Compound	Space group	Functional	Result
ClI<sub>2</sub>	No. 1	rVV10	maximum zone-centre vibrational frequency of the computational cell 286.0 1/cm
PbCdTe2	Pmc21	PET-OMat-S (machine-learned potential)	ΔE<sub>f</sub> -0.35 eV atom⁻¹